{"formula": "CaMg₂BN₃", "sg": "No. 194", "case": "-1.5% biaxial strain in the (0001) plane", "xc": "HSE06", "lowest optical phonon at the zone centre (negative if imaginary) [cm⁻¹]": 49.61}